Computed values

* interstitial Co atom in Si-rich hydrogenated amorphous silicon nitride (a-SiN:H) containing 13 at.% H, mean over cells' lowest sites: DFT-r2SCAN (remark: not checked against measurements; the glass is a bond-switching model; charge or spin leaves the guest in some cells; an electronic state is unsure; inside a band) transition level above valence band (+3/+2) -0.48 eV
* α-cristobalite SiO$_{2}$(101) surface with 4.9 single silanol groups per nm², gain peak (mostly the antisymmetric N-C stretch of CH3 bonded to N) in the infrared difference spectrum (after less before, reacting groups only, field normal to the surface, 20 cm-1 line width) of the step O-SiMe3* + Sn(NMe2)4 → O-Sn(NMe2)3* + SiMe3(NMe2) (earlier: SiMe3(NMe2) binds at O-H and loses NMe2 as HNMe2), 1.6 nm² cell: r²SCAN+rVV10 (remark: not checked against measurements; the product may have lower forms) infrared intensity gained (per cell, as that of one line of the same height) 53 km/mol